Formula  Space group  System  Method  Remark  WF [eV]
(100) CaPdPtGe2 surface  I-4m2, no. 119  film thickness 6.4 Å  hybrid DFT (HSE06)  -  3.94
(100) NdRh2B2C surface  I4/mmm, no. 139  film thickness 5.7 Å  vdW-DF2  -  4.48
(110) TiIrCuAl surface  F-43m, no. 216  film thickness 8.5 Å  r2SCAN+D3(BJ)-ATM  -  4.39
(110) Ta5W4Cu surface  P4/mmm, no. 123  film thickness 4.5 Å  r2SCAN+SOC  -  4.68
(100) Mg5Pt3 surface  I4/mcm, no. 140  film thickness 10.2 Å  hybrid DFT (HSE06)  -  3.71
(100) neptunium surface  P4/nmm, no. 129  film thickness 4.6 Å  r2SCAN+SOC  -  3.60
AuSnBi  F-43m  (110) surface, 9.7 Å film  DFT (r2SCAN)  doubtful: the k-mesh, or the interpolation on it, may be too coarse  4.31
(001) Ir2Ni surface  Immm, no. 71  film thickness 11.7 Å  DFT (r2SCAN)  -  4.62
(001) Pd3AuSn surface  C2/c, no. 15  film thickness 9.2 Å  vdW-DF-cx  -  4.90
(110) Hf2ZrCo3 surface  P4/mmm, no. 123  film thickness 4.4 Å  DFT (r2SCAN)  doubtful  3.88
ZrAg4  -  slab cut parallel to the (001) plane, parent-cubic {110} orientation, thickness of about 14 Å, with replacement of the outermost silver by cadmium  DFT (PBEsol)  -  4.05
(110) MgYPt2 surface  Fm-3m, no. 225  film thickness 4.7 Å  DFT (PBEsol)  -  3.29
Ti4CuZn  -  slab cut parallel to the (110) plane, roughly 10 Å in thickness, outermost Cu sites occupied by Ag  DFT (PBEsol)  doubtful: the cells may be in different spin or electronic states, so their differences needn't come from the stated change  4.12
(10-10) Mg3CuAl3Ge2 surface  P-62m, no. 189  film thickness 17.4 Å  r2SCAN+D3(BJ)  -  3.91
Mo2Pd3  -  (001) film, about 10 Å thick ({100} on the underlying cubic axes), with Ag for the outermost Pd  OFR2  -  4.11
(110) MgHf4N5 surface  I4/m, no. 87  film thickness 10.0 Å  DFT (r2SCAN)  -  2.74